{"compound": "AlMgLa3SrO8", "space_group": "No. 38", "method": "HSE", "computed energy gap [eV]": 4.2}
{"compound": "FeLiGeO4", "space_group": "No. 74", "method": "HSE", "computed energy gap [eV]": 2.6}
{"compound": "Al5As3S3", "space_group": "No. 25", "method": "HSE", "computed energy gap [eV]": 2.3}
{"compound": "HfSe2S", "space_group": "P21/m", "method": "HSE", "computed energy gap [eV]": 1.2}
{"compound": "Mg5TeS4", "space_group": "I4/mmm", "method": "r²SCAN", "computed energy gap [eV]": 2.2}
{"compound": "Rb2AsS3", "space_group": "No. 14", "method": "HSE", "computed energy gap [eV]": 2.9}
{"compound": "scheelite SrWO4", "space_group": "I41/a", "method": "HSE", "computed energy gap [eV]": 6.1}
{"compound": "TaLi7O6", "space_group": "No. 146", "method": "r²SCAN", "computed energy gap [eV]": 5.0}
{"compound": "SrZrTeO6", "space_group": "P312", "method": "DD-r2SCANH with spin-orbit coupling", "computed energy gap [eV]": 6.1}
{"compound": "C15 Co2Hf", "space_group": "No. 227", "method": "r²SCAN", "computed energy gap [eV]": 0.0}
{"compound": "copper(I) tetracyanoborate (CuBC4N4)", "space_group": "No. 215", "method": "HSE", "computed energy gap [eV]": 4.8}
{"compound": "ZrBa6O8", "space_group": "No. 225", "method": "QSGW", "computed energy gap [eV]": 5.8}
{"compound": "Mg2AgIn8", "space_group": "P4/mmm", "method": "r²SCAN", "computed energy gap [eV]": 0.0}
{"compound": "Al4As3P", "space_group": "No. 215", "method": "HSE", "computed energy gap [eV]": 2.0}
{"compound": "Cu2ZnSiS4", "space_group": "Pmn21", "method": "HSE", "computed energy gap [eV]": 2.6, "measured": "band gap = 2.97 eV (wurtz-stannite, 300 K, indirect)"}
{"compound": "orthorhombic copper germanium selenide", "method": "r²SCAN", "computed energy gap [eV]": 0.0, "measured": "band gap = 0.8 eV"}
{"compound": "CaLi2I4", "space_group": "No. 91", "method": "HSE", "computed energy gap [eV]": 5.1}
{"compound": "AlBiS3", "space_group": "No. 11", "method": "r2SCAN+rVV10", "computed energy gap [eV]": 1.6}
{"compound": "CrB-type GaNd", "system": "ISPIN = 1", "method": "r²SCAN", "remark": "4f levels left out", "computed energy gap [eV]": 0.0}
{"compound": "Ag6BaAs2", "space_group": "No. 123", "method": "HSE", "computed energy gap [eV]": 0.0}
{"compound": "perovskite potassium zinc trifluoride", "space_group": "No. 221", "method": "HSE", "computed energy gap [eV]": 6.4}
{"compound": "magnesium metasilicate (MgSiO3)", "space_group": "No. 60", "method": "HSE", "computed energy gap [eV]": 6.6, "measured": "MgSiO3 (enstatite, Pbca): band gap = 8.8 eV (300 K, normal-incidence specular reflectance)"}
{"compound": "NiCoCaSi2", "space_group": "No. 119", "method": "GGA-PBEsol", "computed energy gap [eV]": 0.0}
{"compound": "AlNaRb2O3", "space_group": "No. 2", "method": "HSE", "computed energy gap [eV]": 4.3}
{"compound": "Li2KAs", "space_group": "No. 59", "method": "an optimally tuned hybrid with spin-orbit coupling", "computed energy gap [eV]": 1.9}
{"compound": "Al4BaO7", "space_group": "No. 15", "method": "HSE", "computed energy gap [eV]": 5.4}
{"compound": "AlSiCN", "space_group": "P3m1", "method": "GW (G₀W₀@HSE06)", "computed energy gap [eV]": 5.2}
{"compound": "orthorhombic barium dichloride", "space_group": "No. 62", "method": "HSE", "computed energy gap [eV]": 6.3}
{"compound": "Ag8Se", "space_group": "I4/mmm", "method": "HSE", "computed energy gap [eV]": 0.0}
{"compound": "Zr2MgO5", "space_group": "No. 15", "method": "HSE", "computed energy gap [eV]": 5.9}
{"compound": "Pb3TiO6", "space_group": "Cmc21", "method": "G0W0 with spin-orbit coupling", "computed energy gap [eV]": 2.2}
{"compound": "GaNi7As2", "space_group": "No. 139", "method": "GGA-PBEsol", "computed energy gap [eV]": 0.0}